Computed values

## reactant complex of the gas-phase protolysis Nb((CH3)3CN)(N(CH3)2)3 + (CH3)2NNH2 → Nb(CH3N(CH3)NH)((CH3)3CN)(N(CH3)2)2 + HN(CH3)2, 2S+1 = 1
ωB97X-D3(BJ) results
Nb-N bond length (bond that breaks during the reaction): 2.05 Å
Mayer bond order of the reaction's scissile Nb–N bond: 0.76
H-N bond length (bond that breaks during the reaction): 1.02 Å
Mayer bond order of the reaction's scissile H–N bond: 0.97
niobium–nitrogen distance for the bond that the reaction forms: 2.51 Å
Mayer bond order for the niobium–nitrogen bond established in the course of the reaction: 0.31